According to rev-vdW-DF2, the surface reaction HCOOH* → HCO* + OH* on Rh(111) precovered with 1.3 (Cp)/nm² (slab cell with a surface area of 1.57 nm²) (remark: this method missed its lab check on clean surfaces' barriers; any barrier to entering the layer is left out) has a transition-state level on the energy profile, with the gas-phase reactant as zero of -0.40 eV.